DFT results

According to HISS, N_O in amorphous In-Ga oxide (In:Ga = 1:1) (4-fold O site, pre-defect distances 1.82/2.01 Å to Ga and 2.16/2.20 Å to In) (remark: a learned potential made the glass; not checked against measurements, and a related check on crystals missed; one site in one model; includes a lasting rearrangement of the glass) has an energy of the oxygen vacancy filling reaction with half a molecule of N2 (defect charge 0 unfilled and -1 filled, Fermi level at the conduction band minimum, negative if favoured) of 0.18 eV and an energy of the oxygen vacancy filling reaction with half a molecule of N2 (defect charge +2 unfilled and -1 filled, Fermi level at the conduction band minimum, negative if favoured) of 0.12 eV.